| formula | space group | system | functional | remark | result |
|---|---|---|---|---|---|
| cassiterite (SnO2) | - | F-on-O substitution | r²SCAN | - | net atomic charge of F from Bader analysis, defect charge state +1 -0.79 e |
| NiSi | Pnma | P migration by the interstitial mechanism, at rest P takes a site of Ni and pushes that atom out, at the highest saddle for diffusion in three dimensions, P next to 4 Si and 5 Ni, host Si displaced off the lattice sites | r²SCAN | rough, from a coarse k-mesh | Ω_rel 19.3 Å3 |
| a-HfO2 (6.7 OH/nm²) | - | reaction O-[C6H11]* + Hf(NMe2)4 → O-Hf(NMe2)3* + [C6H11]NMe2 (Hf(NMe2)4 = tetrakis(dimethylamido)hafnium) at a full inhibitor layer of 3-hexyne (bound by hexyne + H* → C6H11*; 2.5 per nm²), at a gas pressure of 10 Pa, in a 1.19 nm² simulation cell | transition-state theory on HSE06-D3(BJ)//r2SCAN+rVV10 | not checked against measurements; an unconfirmed saddle; one patch of a glass that a learned potential made; the separated products may be too high; with estimated vibrations | log10 of the net rate per site in s⁻¹ at 150 °C, for this reaction in the absence of competing ones -18.6; log10 of the net rate per site in s⁻¹ at 250 °C, for this reaction in the absence of competing ones -16.3; log10 of the net rate per site in s⁻¹ at 350 °C, for this reaction in the absence of competing ones -14.7 |
| C2H2 adsorbed on Si(100)-(2×1), with one OH and one H on each dimer, and every OH on the same side of the row | - | coverage 0.85 per nm², intact | r2SCAN+rVV10 | at best metastable, as a reacted form is lower in r2SCAN+rVV10 | adsorbate-induced shift of the vacuum level -0.05 eV |